Calculated properties

At the DFT-r2SCAN level, Si₇C(311) surface (P-43m, cubic) shows an E_surf of 1.32 J/m2.

At the DD-r2SCANH with spin-orbit coupling level, CaMg2Bi2 (P-3m1) shows a computed E_g of 0.84 eV.